Computed values

1. Ba3Bi2(PO4)4 (space group No. 15), barium-on-bismuth antisite: r2SCAN with HSE06 band edges (remark: further charges may be stable) 0–0 transition energy for electron capture starting from charge state 0 4.04 eV, reorganization energy for electron capture by the q = 0 defect 1.38 eV, mean phonon energy ħω for electron capture at q = 0 68 meV, lower limit of the Huang-Rhys parameter for electron capture at q = 0 20.1, classical barrier for electron capture by multiphonon emission at a center of charge 0 1.28 eV, Eem (radiative e⁻ capture, initial charge 0) 2.66 eV